We ran r²SCAN on LuCdGe (P63/mmc) (on the lattice of LuAuGe) and found that its density of states within about 0.2 eV of the Fermi level is 0.386 states/eV per atom.
We ran GGA-PBE on K₂IrMoO₆ (P4/mmm, #123) and found that its density of states within about 0.2 eV of the Fermi level is 0.399 states/eV per atom, its spin polarisation near the Fermi level is 9.24 %, its shear modulus (Hill average) is 99.12 GPa, its Young's modulus (Hill average) is 249.5 GPa, its elastic constant C11 is 314.6 GPa and its elastic constant C12 is 127.5 GPa.
We ran PBE+SOC on CdBi₂ (P6/mmm, #191) and found that its density of states within about 0.2 eV of the Fermi level is 0.639 states/eV per atom and its mean Fermi velocity is 7.356 10⁵ m/s.
We ran GGA-PBE on cubic BaMoO₃ and found that its density of states within about 0.2 eV of the Fermi level is 0.403 states/eV per atom.
When Ge₇C (P3m1, #156) is calculated with GFN1-xTB (tight binding), the density of states within about 0.2 eV of the Fermi level is 0.124 states/eV per atom, the elastic constant C11 is 89.93 GPa, the elastic constant C12 is 115.2 GPa, the elastic constant C13 is 56.41 GPa, the elastic constant C33 is 158.5 GPa and the elastic constant C44 is 23.65 GPa.
We ran GGA-PBE on Na6GeTe (P-6m2) and found that its density of states within about 0.2 eV of the Fermi level is 0.247 states/eV per atom.
When La2ScTiO6 (P4/mmm) (on the lattice of La2ScAlO6) is calculated with GGA-PBE, the density of states within about 0.2 eV of the Fermi level is 0.390 states/eV per atom, the spin polarisation near the Fermi level is 15.06 % and the largest spin moment on one atom is 0.215 μB.
We ran GGA-PBE on ordered Sn₀.₅Ge₀.₅ (Pmma, #51) (uniaxially strained by +1.6% along [100], zero transverse strain) (remark: doubtful) and found that its density of states within about 0.2 eV of the Fermi level is 0.099 states/eV per atom.
When ScTaIn₂As₂ (F222, #22) is calculated with PW91, the density of states within about 0.2 eV of the Fermi level is 0.529 states/eV per atom.
We ran vdW-DF-cx on Hf₂TaNb₂C₅ (C2/m, #12) and found that its density of states within about 0.2 eV of the Fermi level is 0.318 states/eV per atom.
When TiTaRu2 (Fm-3m) is calculated with GGA-PBE (remark: doubtful), the density of states within about 0.2 eV of the Fermi level is 0.855 states/eV per atom.
We ran SCAN on RuNiCuAl₃ (Amm2, #38) and found that its density of states within about 0.2 eV of the Fermi level is 0.390 states/eV per atom.
When NbTaB2 (P4/mmm) is calculated with GGA-PBE, the density of states within about 0.2 eV of the Fermi level is 0.205 states/eV per atom, the mean Fermi velocity is 5.365 10⁵ m/s, the shear modulus (Hill average) is 162.0 GPa, the Young's modulus (Hill average) is 398.2 GPa, the elastic constant C11 is 448.9 GPa and the elastic constant C12 is 199.8 GPa.
When ScGaAl₂As₄ (I4/mmm, #139) (in the ScInAl₂As₄ lattice) is calculated with GGA-PBEsol, the density of states within about 0.2 eV of the Fermi level is 0.442 states/eV per atom.
When RuNi₂Si₆ (P3̄m1, #164) (biaxially strained by +1.6% in the (0001) plane) is calculated with GGA-PBE, the density of states within about 0.2 eV of the Fermi level is 0.267 states/eV per atom.
When HfTa (P4/mmm, #123) is calculated with AM05, the density of states within about 0.2 eV of the Fermi level is 1.337 states/eV per atom.